First-principles data

tetragonal ordered In0.5Al0.5P (space group P-4m2), +1% biaxial strain in the (110) plane; PBEsol; strain energy per atom: 1.460 meV/atom; mean in-plane stress σ_∥ (positive = tensile): 1.021 GPa
tetragonal ordered HgSn0.5Si0.5As2 (space group I-4), +1% biaxial strain in the (001) plane; PBEsol; strain energy per atom: 1.150 meV/atom; mean in-plane stress σ_∥ (positive = tensile): 0.703 GPa
IrAsTe (space group Pmn21), -2% biaxial strain in the (100) plane; r²SCAN; strain energy per atom: 15.50 meV/atom; mean in-plane stress σ_∥ (positive = tensile): -6.199 GPa
CaSb2SnO6 (space group R3), +0.75% shear strain between [1-100] and [0001]; PBEsol; strain energy per atom: 0.057 meV/atom; shear stress: 0.156 GPa